{"formula": "Se", "sg": "P3_121, trigonal", "xc": "PBE+D3(BJ)", "lattice constant a [Å]": 4.039, "lattice constant c [Å]": 5.136, "density [g/cm³]": 5.421, "mean distance to the nearest neighbour [Å]": 2.445, "mean distance from Se to its 2 nearest neighbours [Å]": 2.445, "lab value": "a = 4.364, c = 4.959 Å (gray, hexagonal), density 4.8 g/cm³ (hexagonal, 300 K)"}
{"formula": "TaMo3Se8", "case": "Sb_Mo defect (site 2 of 3) in a sheet, 1 out of 9", "xc": "r²SCAN", "lattice constant a [Å]": 3.399, "lattice constant b [Å]": 11.77, "height between the outermost atoms [Å]": 3.503, "mean distance from the doped site to its 6 nearest neighbours [Å]": 2.705, "change in area per atom [%]": 1.817}
{"formula": "NbWSe4", "sg": "P-6m2, hexagonal", "xc": "PBE+D3(BJ)", "lattice constant a [Å]": 3.348, "lattice constant c [Å]": 12.66}
{"formula": "ZrSnO4", "sg": "P-3m1, trigonal", "case": "P_O defect (next to 3 Sn), 1 out of 16", "xc": "PBE+D3(BJ)", "lattice constant a [Å]": 3.269, "lattice constant c [Å]": 9.649, "mean distance from the doped site to its 3 nearest neighbours [Å]": 2.579, "change in volume per atom [%]": 7.081}
{"formula": "ordered Mg0.5Zn0.5O", "sg": "P3m1, trigonal", "case": "Cu_Zn defect (site 3 of 4), 1 out of 12", "xc": "r²SCAN", "lattice constant a [Å]": 3.255, "lattice constant c [Å]": 20.59, "mean distance from the doped site to its 4 nearest neighbours [Å]": 1.985, "change in volume per atom [%]": -0.039}
{"formula": "CaAl2Si2", "sg": "P-3m1, trigonal", "case": "Ga_Si defect, 16.7% Ga-doped", "xc": "GGA-PBEsol", "lattice constant a [Å]": 4.130, "lattice constant c [Å]": 7.085, "change in volume per atom [%]": 1.180}
{"formula": "marshite (CuI)", "xc": "r²SCAN", "lattice constant a [Å]": 6.018, "lab value": "a = 6.054 Å (zincblende)"}
{"formula": "Cd2As3I", "sg": "C2/c, monoclinic", "case": "S_I defect, 1 out of 6", "xc": "GGA-PBEsol", "lattice constant a [Å]": 8.359, "lattice constant b [Å]": 9.530, "lattice constant c [Å]": 7.889, "mean distance from the doped site to its 2 nearest neighbours [Å]": 2.542, "change in volume per atom [%]": -2.307}
{"formula": "ordered W0.5Mo0.5SSe", "sg": "P-6m2, hexagonal", "xc": "rev-vdW-DF2", "lattice constant a [Å]": 3.231, "lattice constant c [Å]": 12.74}
{"formula": "CaF2", "sg": "Fm-3m", "case": "Se substituting for F, 1 in 16", "xc": "r²SCAN", "lattice constant a [Å]": 5.614, "mean distance from the doped site to its 4 nearest neighbours [Å]": 2.638, "change in volume per atom [%]": 9.254}
{"formula": "α-SnO", "sg": "P4/nmm, tetragonal", "xc": "PBE+D3(BJ)", "lattice constant a [Å]": 3.838, "lattice constant c [Å]": 4.746, "lab value": "a = 3.802, c = 4.836 Å (litharge type (B10), 299 K)"}
{"formula": "GeSi2O6", "sg": "C2, monoclinic", "case": "Al_Si defect, 12.5% Al-doped", "xc": "GGA-PBE", "lattice constant a [Å]": 8.859, "lattice constant b [Å]": 5.057, "lattice constant c [Å]": 5.592, "mean distance from the doped site to its 4 nearest neighbours [Å]": 1.753, "change in volume per atom [%]": 2.172}